Computed values

When the Ni_i defect in Ta4N3 [I4/mmm] (ordered alloy) is calculated with r2SCAN, the net Bader charge of nickel is -1.40 e, the local magnetic moment on Ni is 0.0 μB, the relaxation volume is 10.6 Å^3 and the nearest Ni–Ta separation is 2.25 Å.
We ran r2SCAN on r2SCAN+rVV10 geometries on a C atom (bonded to 2 H and 2 C) of gaseous trimethoxy(propyl)silane (Si(nPr)(OMe)3) (gas phase, single molecule) and found that its ground-state Bader charge of C is 0.07 e and its Bader atomic charge q(C) in the core-hole final state, hole charge counted is -1.05 e.
When single Cu atom on S-deficient freestanding monolayer 1T-TiS2, with a closest pair of S atoms removed from the top and bottom surfaces is calculated with rev-vdW-DF2 on r2SCAN+rVV10 geometries (remark: the same calculation in r2SCAN+rVV10 missed its lab check; includes a lasting relaxation of the sheet; the empty opening is metastable), the adsorption energy at the most stable site, relative to the isolated atom (positive = bound) is 3.14 eV, the energy at the penetration transition state, referenced to the free atom is -2.24 eV, the most favourable site energy, adatom on the perfect sheet taken as zero is -0.03 eV and the transition-state energy for passing through the sheet, relative to an adatom on the pristine sheet is 0.87 eV.
We ran rev-vdW-DF2 with HSE06 band edges on the Re_B defect in hexagonal boron nitride (chemical potentials referenced to the elemental phases) (remark: not converged with the cell's size; not checked against measurements) and found that its formation energy (EF = Eg/2) is 8.16 eV and its thermodynamically stable charge state at EF = E_VBM + Eg/2 is 0.00 e.
We ran r2SCAN on Ca:Hf0.5Zr0.5O2 in the antipolar Pbca phase, 3.12 cation% Ca, with compensating V_O on 1.56% of O sites (epitaxial constraint: polar phase (001), biaxial strain -3%, orientation of lowest energy for this phase, 1 SQS, Zr16Hf15CaO63) (remark: not checked against measurements) and found that its ΔE vs. polar Pca21 film is -82.9 meV per formula unit.
We ran harmonic transition-state theory on RPBE//rev-vdW-DF2 on IrH(PF3)2* → IrH(PF3)* + PF3* over the Si-terminated (011) facet of IrSi (b < a < c) and found that its log10 of the rate constant of the forward reaction in s⁻¹ at 200 °C is -1.5, its log10 of the rate constant of the forward reaction in s⁻¹ at 300 °C is 1.2, its log10 of the rate constant of the forward reaction in s⁻¹ at 400 °C is 3.1 and its log₁₀(k_−1/s⁻¹), reverse step, per site with θ = 1 for each reacting adsorbate, T = 300 °C is 3.5.
When the Li_i defect in baddeleyite (zirconium oxide) is calculated with r2SCAN (remark: a lower state may be missing), the number of unpaired electrons (q = +1) is 0.0 and the number of unpaired electrons (q = 0) is 1.
When an In atom (bonded to 4 O and 1 H; to 5 O without the defect; 1.94 Å from the defect) at an O vacancy holding one H (charge -1; as H on metal; the missing O was bonded to 1 In and 3 Zn; nearest metals Zn at 1.9 Å, Zn at 2.0 Å, Zn at 2.1 Å, In at 2.1 Å and Zn at 3.0 Å) in amorphous ternary oxide containing indium and zinc in a mole ratio of 1 to 3 is calculated with LAK on r2SCAN geometries (remark: such values missed their lab check, which had only other elements; a learned potential made the glass; it may ionize in a larger cell; metals trap two of the electrons, and in HSE06 such forms are almost never as stable as charge +1), the quadrupole coupling constant C_Q of ¹¹⁵In is -132 MHz.
We ran r2SCAN with HSE06 band edges + a polaron self-interaction correction on Na on Ti's site in tetragonal BaTiO3 [P4mm] (remark: the perfect host is probably unstable at 0 K; such peaks were too low in GaN) and found that its peak emission energy Eem for electron capture at charge -2 (if radiative) is 1.74 eV.
When the reaction [C2H3O2]* + Mo(NtBu)2(NMe2)2 → NMe2* + [C2H3O2]Mo(NtBu)2(NMe2)* (Mo(NtBu)2(NMe2)2 = bis(tert-butylimido)bis(dimethylamido)molybdenum) at a full inhibitor layer of acetic acid (bound by AcOH → C2H3O2* + ½ H2; 7.4 per nm²) on pristine W(110) (surface cell area 1.48 nm², p = 10 Pa) is calculated with transition-state theory on rev-vdW-DF2//r2SCAN+rVV10 (remark: not checked against measurements; from a constrained structure, not a true saddle; with estimated vibrations), the log10(k/s⁻¹) from the adsorbed state at 250 °C is -60.6.
When the intermediate structure of parallel bilayer WS2 halfway between the AbA BcB and AbA CaC configurations (-2% equibiaxial strain, bottom-up stacking notation, uppercase anions) is calculated with rev-vdW-DF2 (remark: not checked against measurements; sensitive to the choice of valence shells), the total energy referenced to the AbA BcB-stacked structure is 14.11 meV per unit cell and the van der Waals gap (distance between facing atomic planes) is 3.191 Å.
We ran HSE06 on N_O-C_O in monoclinic hafnium dioxide [P21/c] (charge 0, spin 1/2, on the O site with 4 Hf at a mean 2.20 Å and the O site with 3 Hf at a mean 2.08 Å, about C1 symmetry, nucleus: Hf with 6 O at 2.05 to 2.25 Å and 1 N at 2.55 Å, 3.87 Å from the atom with the most spin) (remark: this charge is never the stable one; the isotropic part lacks core polarization) and found that its A_iso(¹⁷⁷Hf) is 11.7 MHz and its b(¹⁷⁷Hf) in A∥ = a + 2b is 1.46 MHz.
When the gas-phase EI fragmentation pathway SiH2ClBr + e⁻ → SiHClBr + H⁺ + 2e⁻ is calculated with r2SCAN-D4//ωB97X-D3(BJ) (remark: not checked against measurements), the thermodynamic threshold (T = 0 K) is 17.23 eV.
We ran LAK on r2SCAN geometries on an H atom (of a hydroxyl; nearest O at 1.003 and 1.65 Å; its O has In at 2.25 Å (which has 6 O), Ga at 2.28 Å (5 O), In at 2.29 Å (4 O)) at interstitial H (charge -1; as a hydroxyl; nearest metals In at 2.6 Å, In at 2.6 Å, In at 2.7 Å, Ga at 2.8 Å and Ga at 2.9 Å) in amorphous In-Ga oxide (In:Ga = 3:1) (remark: such values missed their lab check, which had only other elements; a learned potential made the glass; it may ionize in a larger cell; metals trap two of the electrons, and in HSE06 such forms are almost never as stable as charge +1) and found that its nuclear quadrupole coupling constant C_Q of ²H is 0.183 MHz and its η (EFG) is 0.06.
When BaIrGe3 [I4mm] (structure optimized with r2SCAN) is calculated with PBEsol, the average Fermi velocity is 6.20 ×10⁵ m/s.
When an O atom (bonded to 2 In, 1 Ga and 1 Zn; 3.18 Å from the defect) at an O vacancy (charge +2; the missing O was bonded to 1 In, 1 Ga and 1 Zn; nearest metals Zn at 2.3 Å, Zn at 2.8 Å, Ga at 3.0 Å, Ga at 3.0 Å and In at 3.2 Å) in a-InGaZnO4 model prepared by cooling at 3 K/ps is calculated with LAK on r2SCAN geometries (remark: such values missed their lab check; a learned potential made the glass), the ¹⁷O QCC (C_Q) is -2.31 MHz.